Calculated properties

Mg2Zn3O5 (Imm2) by HSE06@PBE -> computed smallest direct gap 3.220 eV; vs expt.: Zn0.6Mg0.4O (alloy, wurtzite, P63mc): optical gap 4.35 eV (film, 298 K, approximate, excitonic absorption edge, barrier layers, optical transmittance)
HfReS2Se2 (P-6m2), +3.6% biaxial strain in the (0001) plane, other dimensions held by LDA -> density of states within about 0.2 eV of the Fermi level 0.369 states/eV per atom
tetragonal RbSn<sub>2</sub>PCl<sub>6</sub> (P4/mmm, tetragonal) by LDA -> density of states within about 0.2 eV of the Fermi level 1.408 states/eV per atom
SiO2 (P6222), +2.4% shear strain between [0001] and [11-20] by PBEsol -> mean electron mass 0.52 m_e; vs expt.: SiO2 (amorphous): electron mass 0.5 m_e (film, tunnelling effective mass, thermally grown thin oxide, Fowler-Nordheim tunnelling)
monoclinic ordered HfGe<sub>0.5</sub>Si<sub>0.5</sub>O<sub>4</sub> (C2, monoclinic) by PBEsol -> mean distance from the Hf site to its 4 nearest neighbours 1.923 Å
trigonal YScGaN<sub>3</sub> (P3m1, trigonal) by PET-MAD-S 1.6 (machine-learned potential) (remark: without LO-TO splitting) -> top optical phonon 663 cm-1
SrAlSn (P-6m2) by PBEsol -> volume 28.2 Å³/atom
rhombohedral Hf<sub>2</sub>Zr<sub>2</sub>N<sub>3</sub> (R3m, rhombohedral), +0.8% biaxial strain in the (0001) plane by PET-OMat-S (machine-learned potential) -> volume 13.8 Å³/atom